{"formula": "MnCo7", "sg": "Fm-3m", "case": "(111) surface", "xc": "RPBE", "remark": "on the Co side of (111), next to Co", "Ea(CO2(g) dissociative adsorption, RPBE) [eV]": 0.782}
{"formula": "LaZnAl", "sg": "C2/m, no. 12", "case": "(001) facet", "xc": "RPBE", "remark": "on (001), with the saddle 0.64 eV below the gas", "Ea(CO2(g) dissociative adsorption, RPBE) [eV]": 0.00}
{"formula": "InBi", "sg": "F-43m, no. 216", "case": "(110) facet", "xc": "RPBE", "remark": "on (110), C next to In, O to Bi and In", "Ea(CO2(g) dissociative adsorption, RPBE) [eV]": 2.082, "ETS for CO2 dissociation in RPBE [eV]": 2.08}
{"formula": "AgGeSiP3", "sg": "Cm, no. 8", "case": "(010) facet", "xc": "RPBE", "remark": "on (010), C next to P, O to Si", "Ea(CO2(g) dissociative adsorption, RPBE) [eV]": 0.732, "E_ads(dissociated CO2, adjacent fragments, RPBE) [eV]": 0.69, "ETS for CO2 dissociation in RPBE [eV]": 0.73}
{"formula": "Nd5GaBi3", "sg": "P63/mcm, no. 193", "case": "(10-10) facet", "xc": "RPBE", "remark": "on (10−10), with the saddle 0.51 eV below the gas", "Ea(CO2(g) dissociative adsorption, RPBE) [eV]": 0.00}
{"formula": "HfGa", "sg": "Pbcm, no. 57", "case": "(100) facet", "xc": "RPBE", "remark": "on (100), C nearest to Ga, O to Hf", "Ea(CO2(g) dissociative adsorption, RPBE) [eV]": 0.049}
{"formula": "chalcopyrite AgInTe2", "case": "(110) facet", "xc": "RPBE", "remark": "on (110), C next to In, O to In and Te", "Ea(CO2(g) dissociative adsorption, RPBE) [eV]": 2.811, "ETS for CO2 dissociation in RPBE [eV]": 2.81}
{"formula": "orthorhombic BaGe2", "case": "(001) facet", "xc": "RPBE", "remark": "on (001), C next to Ba, O to Ba and Ge", "Ea(CO2(g) dissociative adsorption, RPBE) [eV]": 1.024, "dissociation barrier of adsorbed CO2 (RPBE) [eV]": 1.56, "ETS for CO2 dissociation in RPBE [eV]": 1.02, "E_ads(dissociated CO2, adjacent fragments, RPBE) [eV]": 0.49}
{"formula": "Pt3Se4", "sg": "R-3m, no. 166", "case": "(0001) facet", "xc": "RPBE", "remark": "on the first side of (0001), nearest to Se", "Ea(CO2(g) dissociative adsorption, RPBE) [eV]": 3.58, "E_ads(dissociated CO2, adjacent fragments, RPBE) [eV]": 2.76, "ETS for CO2 dissociation in RPBE [eV]": 3.58}